{"compound": "La2AgSi", "space_group": "P2_1/m, monoclinic", "method": "r2SCAN meta-GGA", "ħω_p [eV]": 1.90, "rms band velocity at the Fermi level [×10⁵ m/s]": 2.51, "bulk resistivity × electron mean free path [×10⁻¹⁶ Ω m²]": 36.6, "ωp,min [eV]": 1.69, "plasma frequency along the direction where it is highest [eV]": 2.20, "ρλ product along the best axis [×10⁻¹⁶ Ω m²]": 27.8}
{"compound": "Sr2PtAu3In4", "space_group": "P-4m2, tetragonal", "method": "r2SCAN meta-GGA", "ħω_p [eV]": 4.86, "rms band velocity at the Fermi level [×10⁵ m/s]": 6.92, "bulk resistivity × electron mean free path [×10⁻¹⁶ Ω m²]": 15.5, "ωp,min [eV]": 3.49, "plasma frequency along the direction where it is highest [eV]": 5.41, "ρλ product along the best axis [×10⁻¹⁶ Ω m²]": 12.3}
{"compound": "V6Mo", "space_group": "R-3", "method": "r2SCAN meta-GGA", "ħω_p [eV]": 5.72, "rms band velocity at the Fermi level [×10⁵ m/s]": 3.55, "bulk resistivity × electron mean free path [×10⁻¹⁶ Ω m²]": 6.04, "ωp,min [eV]": 5.50, "plasma frequency along the direction where it is highest [eV]": 5.82, "ρλ product along the best axis [×10⁻¹⁶ Ω m²]": 5.99}
{"compound": "Cr3Ni5", "space_group": "Cmmm, orthorhombic", "method": "r2SCAN meta-GGA", "ħω_p [eV]": 3.58, "rms band velocity at the Fermi level [×10⁵ m/s]": 2.46, "bulk resistivity × electron mean free path [×10⁻¹⁶ Ω m²]": 10.9, "ωp,min [eV]": 3.24, "plasma frequency along the direction where it is highest [eV]": 3.83, "ρλ product along the best axis [×10⁻¹⁶ Ω m²]": 9.73}
{"compound": "Hf6FeGe2", "space_group": "P-62m", "method": "r2SCAN meta-GGA", "ħω_p [eV]": 3.07, "rms band velocity at the Fermi level [×10⁵ m/s]": 2.88, "bulk resistivity × electron mean free path [×10⁻¹⁶ Ω m²]": 16.9, "ωp,min [eV]": 2.17, "plasma frequency along the direction where it is highest [eV]": 4.34, "ρλ product along the best axis [×10⁻¹⁶ Ω m²]": 8.91}
{"compound": "Er2Ni3Si5", "space_group": "Ibam, orthorhombic", "method": "r2SCAN meta-GGA", "ħω_p [eV]": 3.34, "rms band velocity at the Fermi level [×10⁵ m/s]": 5.14, "bulk resistivity × electron mean free path [×10⁻¹⁶ Ω m²]": 24.3, "ωp,min [eV]": 2.68, "plasma frequency along the direction where it is highest [eV]": 3.71, "ρλ product along the best axis [×10⁻¹⁶ Ω m²]": 19.8}
{"compound": "Ca6Mg2In", "space_group": "P-3m1, trigonal", "method": "r2SCAN meta-GGA", "ħω_p [eV]": 3.14, "rms band velocity at the Fermi level [×10⁵ m/s]": 3.59, "bulk resistivity × electron mean free path [×10⁻¹⁶ Ω m²]": 20.3, "ωp,min [eV]": 2.98, "plasma frequency along the direction where it is highest [eV]": 3.44, "ρλ product along the best axis [×10⁻¹⁶ Ω m²]": 19.1}
{"compound": "PdPtAu", "space_group": "C2/m, monoclinic", "method": "r2SCAN meta-GGA", "ħω_p [eV]": 4.77, "rms band velocity at the Fermi level [×10⁵ m/s]": 3.97, "bulk resistivity × electron mean free path [×10⁻¹⁶ Ω m²]": 10.6, "ωp,min [eV]": 3.84, "plasma frequency along the direction where it is highest [eV]": 5.33, "ρλ product along the best axis [×10⁻¹⁶ Ω m²]": 8.39}
{"compound": "Y3Pd2Sn3", "space_group": "Cmcm, orthorhombic", "method": "r2SCAN meta-GGA", "ħω_p [eV]": 2.56, "rms band velocity at the Fermi level [×10⁵ m/s]": 4.38, "bulk resistivity × electron mean free path [×10⁻¹⁶ Ω m²]": 36.0, "ωp,min [eV]": 1.91, "plasma frequency along the direction where it is highest [eV]": 3.10, "ρλ product along the best axis [×10⁻¹⁶ Ω m²]": 27.2}
{"compound": "MgRhGa2", "space_group": "Cmcm", "method": "r2SCAN meta-GGA", "ħω_p [eV]": 5.08, "rms band velocity at the Fermi level [×10⁵ m/s]": 6.72, "bulk resistivity × electron mean free path [×10⁻¹⁶ Ω m²]": 13.9, "ωp,min [eV]": 3.61, "plasma frequency along the direction where it is highest [eV]": 6.58, "ρλ product along the best axis [×10⁻¹⁶ Ω m²]": 9.47}
{"compound": "Nb2RhIr9", "space_group": "P4/mmm, tetragonal", "method": "r2SCAN meta-GGA", "ħω_p [eV]": 4.74, "rms band velocity at the Fermi level [×10⁵ m/s]": 4.13, "bulk resistivity × electron mean free path [×10⁻¹⁶ Ω m²]": 10.1, "ωp,min [eV]": 3.45, "plasma frequency along the direction where it is highest [eV]": 5.27, "ρλ product along the best axis [×10⁻¹⁶ Ω m²]": 8.30}
{"compound": "Fe2Pd6Au", "space_group": "C2/m", "method": "r2SCAN meta-GGA", "ħω_p [eV]": 4.57, "rms band velocity at the Fermi level [×10⁵ m/s]": 4.31, "bulk resistivity × electron mean free path [×10⁻¹⁶ Ω m²]": 14.4, "ωp,min [eV]": 4.07, "plasma frequency along the direction where it is highest [eV]": 5.13, "ρλ product along the best axis [×10⁻¹⁶ Ω m²]": 12.6}
{"compound": "LaNi2BiAs", "space_group": "P4/nmm, tetragonal", "method": "r2SCAN meta-GGA", "ħω_p [eV]": 3.55, "rms band velocity at the Fermi level [×10⁵ m/s]": 5.04, "bulk resistivity × electron mean free path [×10⁻¹⁶ Ω m²]": 20.6, "ωp,min [eV]": 2.51, "plasma frequency along the direction where it is highest [eV]": 3.97, "ρλ product along the best axis [×10⁻¹⁶ Ω m²]": 16.2}
{"compound": "BaSr3Mg8", "space_group": "P3m1", "method": "r2SCAN meta-GGA", "ħω_p [eV]": 3.09, "rms band velocity at the Fermi level [×10⁵ m/s]": 4.19, "bulk resistivity × electron mean free path [×10⁻¹⁶ Ω m²]": 23.5, "ωp,min [eV]": 2.50, "plasma frequency along the direction where it is highest [eV]": 3.34, "ρλ product along the best axis [×10⁻¹⁶ Ω m²]": 20.3}
{"compound": "La2Co3NiSi4", "space_group": "P-4m2", "method": "r2SCAN meta-GGA", "ħω_p [eV]": 2.87, "rms band velocity at the Fermi level [×10⁵ m/s]": 3.00, "bulk resistivity × electron mean free path [×10⁻¹⁶ Ω m²]": 19.4, "ωp,min [eV]": 2.78, "plasma frequency along the direction where it is highest [eV]": 3.03, "ρλ product along the best axis [×10⁻¹⁶ Ω m²]": 17.4}
{"compound": "Y3Te2S", "space_group": "I4/mmm, tetragonal", "method": "r²SCAN+rVV10", "ħω_p [eV]": 3.90, "rms band velocity at the Fermi level [×10⁵ m/s]": 6.49, "bulk resistivity × electron mean free path [×10⁻¹⁶ Ω m²]": 23.5, "ωp,min [eV]": 1.06, "plasma frequency along the direction where it is highest [eV]": 4.71, "ρλ product along the best axis [×10⁻¹⁶ Ω m²]": 16.3}